DFT results

compound  symmetry  case  functional  remark  result
β-Si₃N₄  -  point defect Sb_Si, charge -1, atom: N with 2 Si at 1.62 Å, 1.8 Å from the defect  r2SCAN meta-GGA  -  ground-state Bader charge of N -2.21 e; shift in the QTAIM atomic charge of N from its value in the defect-free crystal 0.10 e
wurtzite GaN  P63mc  Si on Ga's site next to interstitial N, charge 0  r2SCAN meta-GGA  -  Bader charge of one N atom 0.8 Å from the defect center -1.41 e; Bader charge of one N atom 2.0 Å from the defect center (lower value of the 2 types at that distance) -1.84 e; net Bader charge of one nitrogen atom located 2.0 Å from the center of the defect, for the higher-valued of 2 kinds of site there -1.12 e; mean Bader charge on 2 N atoms at 2.2 Å from the defect centre -1.85 e; Bader charge of one Ga atom 2.6 Å from the defect center 1.66 e; mean Bader charge on 4 Ga atoms at 3.0 Å from the defect centre 1.62 e
(101) surface of α-cristobalite SiO₂ with a single-silanol density of 4.9 nm⁻²  -  N atom (in C6H20HfN3O3Sn; bonded to 2 C, Sn and Hf) of the adsorbed product of the step Sn-O-H* + Hf(NMe2)4 → Sn-O-Hf(NMe2)3* + HNMe2 (earlier: SnCl4 binds at O-H and loses Cl as HCl, then H2O replaces the grafted group's Cl with OH, releasing HCl (three times)), coverage = 0.61/nm2  r²SCAN on r²SCAN+rVV10 geometries  the product may have lower forms  ground-state Bader charge of N -1.29 e; QTAIM charge of N in the presence of the core hole, including the hole's charge -1.21 e; Bader electron gain ΔN of the adsorbate in response to core ionization (overestimates the transferred charge) 0.11
2H-AlN  -  point defect Hf_Al, defect charge of +1  r2SCAN meta-GGA  -  mean Bader charge on 4 N atoms at 2.0 Å from the defect centre -2.18 e; Bader charge of one N atom 2.9 Å from the defect center -2.39 e; mean Bader charge on 3 Al atoms at 3.1 Å from the defect centre 2.40 e; mean Bader charge on 7 Al atoms at 3.2 Å from the defect centre 2.40 e; Bader charge of one Al atom 4.9 Å from the defect center 2.40 e
hydroxylated monoclinic HfO2(-111), with 2.3 terminal OH and 2.3 bridging OH per nm²  -  N atom (bonded to 2 C and Hf, and to Hf of the surface) of intact adsorbed HfCp(NMe2)3, coverage 0.76 per nm²  r²SCAN on r²SCAN+rVV10 geometries  -  ground-state Bader charge of N -1.24 e; QTAIM charge of N in the presence of the core hole, including the hole's charge -1.18 e; Bader electron gain ΔN of the adsorbate in response to core ionization (overestimates the transferred charge) 0.16
amorphous Al₂O₃ with 7.2 F atoms/nm²  -  N atom (bonded to 2 C and Si; one of 2 alike) of intact adsorbed SiH(NMe2)3, coverage = 0.90/nm2  r²SCAN on r²SCAN+rVV10 geometries  one small patch, and a learned potential made the glass; the surface is metastable, as it has a lower form  ground-state Bader charge of N -1.58 e; QTAIM charge of N in the presence of the core hole, including the hole's charge -1.34 e; Bader electron gain ΔN of the adsorbate in response to core ionization (overestimates the transferred charge) 0.07; initial-state ΔBE(N 1s) range across like atoms (max − min) 0.12 eV